Calculated properties

RuAl(110) (clean surface), surface Ru atom (bonded to H, 6 Al and 4 Ru; level with the adsorbate-free surface's top heavy atom; one of 2 alike) beside intact adsorbed Ti(NMe2)4, adsorbed at an areal density of 1.00/nm² by PBEsol ΔSCF on r2SCAN+rVV10 geometries (remark: its lab check passed, but had no case like this) → Ru 3d5/2 binding energy shift relative to the substrate peak -0.12 eV